Simulation summary

[LC-ωPBE-D3(BJ)/SMD//B3LYP-D4] the aqueous cleavage of the Si-O bond of Si(OH)3-OSi(OH)F2 (a cluster model of SiO2) by HF with H3O⁺, 3 further explicit waters, etchant at 1 mol/L, its parts already together, associative path (remark: this method missed its lab check): Gibbs free energy of association of the separated reactants into the reactant complex at 25 °C = 26.2 kJ/mol, ΔG‡(TS1) relative to separated reactants (Si–F formation + 2 H transfers, 25 °C) = 62.3 kJ/mol, ΔG of the first intermediate (adduct) vs. separated reactants at 25 °C = 16.8 kJ/mol, ΔG(separated reactants → adduct Int2) at 25 °C = 29.7 kJ/mol, Gibbs free energy of TS3 (Si-O bond cleavage and H transfer) relative to the separated reactants at 25 °C = 40.1 kJ/mol, Gibbs free energy of the product complex relative to the separated reactants at 25 °C = 11.6 kJ/mol
[ωB97M-V/C-PCM//B3LYP-D4] attack of H₂SO₄(aq) that breaks the Si–N bond of Si(NH₂)₃-NH₂ (a cluster representing silicon nitride), with 3 extra water molecules treated explicitly, 1 mol L⁻¹ preassembled etchant, via an associative pathway (remark: this method missed its lab check): Gibbs free energy of association of the separated reactants into the reactant complex at 25 °C = -47.0 kJ/mol, ΔG of TS1 for Si-O bond formation at 25 °C with respect to the separate reactants = -41.6 kJ/mol, ΔG(separated reactants → intermediate adduct) at 25 °C = -109.5 kJ/mol, Gibbs free energy change ΔG on going from the separated reactants to the second TS (Si–N scission) at 25 °C = -72.0 kJ/mol, Gibbs free energy of the product complex relative to the separated reactants at 25 °C = -156.3 kJ/mol
[r2SCAN-D4/SMD//B3LYP-D4] Si–N bond-breaking reaction between OH⁻ and a cluster mimicking silicon nitride (Si(NHSiH₃)₂F-NHSiH₃) under aqueous conditions, 3 added explicit waters, c(etchant) = 1 mol/L, along the associative path (remark: this method missed its lab check): Gibbs free energy of association of the separated reactants into the reactant complex at 25 °C = 25.2 kJ/mol, ΔG‡(TS1) vs. separated reactants (Si–O formation + H transfer, 25 °C) = 46.4 kJ/mol, ΔG of the first intermediate (adduct) vs. separated reactants at 25 °C = -16.5 kJ/mol, ΔG(separated reactants → adduct Int2) at 25 °C = 12.1 kJ/mol, Gibbs free energy of TS3 (Si-N bond cleavage and H transfer) relative to the separated reactants at 25 °C = 10.4 kJ/mol, Gibbs free energy of the product complex relative to the separated reactants at 25 °C = -39.0 kJ/mol
[ωB97M-V/C-PCM//B3LYP-D4] the aqueous cleavage of the In-P bond of In(OH)2(H2O)-PH2 (a cluster model of InP) by HF, 3 further explicit waters, etchant at 1 mol/L, a path on which the metal first binds the new group (remark: this method missed its lab check; includes the metal's uptake of water; the metal may hold too few waters): Gibbs free energy of association of the separated reactants into the reactant complex at 25 °C = -28.0 kJ/mol, free energy of activation for step 1 (hydrogen transfer) relative to the separate reactants at 25 °C = 50.5 kJ/mol, Gibbs energy of the first intermediate relative to the separated reactants (with the bond whole and no new group other than water on the metal, 25 °C) = 4.5 kJ/mol, Gibbs free energy change at 25 °C from the separated reactants to the second intermediate, with the bond intact and a new non-water ligand on the metal center = -20.1 kJ/mol, Gibbs free energy change from the isolated reactants to transition state 3 (indium–phosphorus bond scission) at 25 °C = -9.6 kJ/mol, Gibbs free energy of the product complex relative to the separated reactants at 25 °C = -12.1 kJ/mol
[ωB97M-V/C-PCM//B3LYP-D4] aqueous-phase acidic Si–F hydrolysis with H₃O⁺ in a SiH(SiH₃)₂–F cluster representing silicon after halogen etching, 3 added explicit waters, c(etchant) = 1 mol/L, along the associative path (remark: this method missed its lab check; probably too high, as the hydronium must stay beside the bond): Gibbs free energy of association of the separated reactants into the reactant complex at 25 °C = 42.2 kJ/mol, ΔG(separated reactants → intermediate adduct) at 25 °C = 68.1 kJ/mol, ΔG_TS2 (Si-F breaking + 2 H transfers, T = 25 °C, relative to the free reactants) = 91.8 kJ/mol, Gibbs free energy of the product complex relative to the separated reactants at 25 °C = 80.0 kJ/mol
[PBE0-D3(BJ)/SMD//B3LYP-D4] Si-O bond breaking by aqueous HF etchant in a Si(OH)₃-OB(OH)₂ cluster model of BSG (borosilicate glass), 3 added explicit waters, c(etchant) = 1 mol/L, along the associative path (remark: this method missed its lab check): Gibbs free energy of association of the separated reactants into the reactant complex at 25 °C = 7.0 kJ/mol, ΔG of TS1 for Si-F bond formation at 25 °C with respect to the separate reactants = 61.0 kJ/mol, ΔG of the first intermediate (adduct) vs. separated reactants at 25 °C = 29.2 kJ/mol, ΔG(separated reactants → adduct Int2) at 25 °C = 33.9 kJ/mol, Gibbs free energy of the product complex relative to the separated reactants at 25 °C = -5.9 kJ/mol
[ωB97M-V/SMD//B3LYP-D4] the aqueous oxidation of the Ga-As bond of Ga(OH)2(H2O)-AsH2 (a cluster model of GaAs) by Cl2, 3 further explicit waters, etchant at 1 mol/L (remark: this method missed its lab check; includes the metal's uptake of water; the metal may hold too few waters): Gibbs free energy of association of the separated reactants into the reactant complex at 25 °C = 9.3 kJ/mol, Gibbs free energy of the product complex relative to the separated reactants at 25 °C = -302.2 kJ/mol
[LC-ωPBE-D3(BJ)/SMD//B3LYP-D4] H₃O⁺-assisted Si–C bond cleavage by HF in the low-k organosilicate cluster model Si(OH)₃-CH₃ in aqueous solution, with 3 extra water molecules treated explicitly, 1 mol L⁻¹ preassembled etchant, via an associative pathway (remark: this method missed its lab check): Gibbs free energy of association of the separated reactants into the reactant complex at 25 °C = 23.0 kJ/mol, ΔG‡(TS1) relative to separated reactants (Si–F formation + 3 H transfers, 25 °C) = 69.1 kJ/mol, ΔG(separated reactants → intermediate adduct) at 25 °C = 24.3 kJ/mol, free energy of the second transition state (Si–C bond breaking, 2 hydrogen transfers) with respect to the isolated reactants at 25 °C = 160.4 kJ/mol, Gibbs free energy of the product complex relative to the separated reactants at 25 °C = -78.1 kJ/mol